DFT results

Crystal, System, Functional, Remark, Fe-Cl distance [Å], Shortest Fe-C distance (center to ligand) [Å], Longest Fe-C distance (center to ligand) [Å], Smallest C-Fe-C angle [degrees], Largest C-Fe-C angle [degrees], Smallest C-Fe-Cl angle [degrees]
gaseous FeCl(CO)3, name: tricarbonylchloroiron, ωB97X-D3(BJ), a ground state's spin is unsure, 2.227, 1.792, 1.871, 94, 173, 86